Simulation summary

KSnAs in P63mc / DFT (r2SCAN) / heat of formation -0.5 eV atom⁻¹
F6Pb2Sn in No. 12 / DFT (PBE) / heat of formation -2.3 eV atom⁻¹